DFT results

1. CaAu2In (P63/mmc), (10-10) surface, 8.1 Å film: HSE06 hybrid DFT (remark: doubtful: it includes the strain energy of another functional's geometry) surface energy γ 1.00 J m⁻²
2. rhombohedral MgBiO3 (R3), point defect Ca_{Mg} (site 1 of 2), 1 in 8: DFT (PBEsol) calculated largest energy gap near the Fermi level 0.992 eV, calculated electronic gap between occupied and empty levels 0.992 eV
3. polar orthorhombic ZrO2, point defect In_{Zr}, 1 in 8: DFT (PBEsol) substitution energy 7.80 eV
4. fluorite-type PtSn2(110) surface (Fm-3m), 11.4 Å film: HSE12s+SOC near-Fermi-level density of states (DOS, window half-width ≈ 0.2 eV) 0.351 states/eV per atom